First-principles data

OH-terminated α-cristobalite SiO2(101) bearing 4.9 single Si–OH groups per square nanometer, Br atom (in BrHOSb; bonded to Sb) of the adsorbed product of the step O-SbBr2* + H2O → O-SbBr(OH)* + HBr (earlier: SbBr3 binds at O-H and loses Br as HBr), coverage 0.61 per nm² | r2SCAN ΔSCF on r2SCAN+rVV10 geometries (remark: not checked against measurements; the product may have lower forms) | initial-state component of the Br 3d5/2 binding energy shift with respect to Br bound to Sb in gaseous SbBr3: 0.30 eV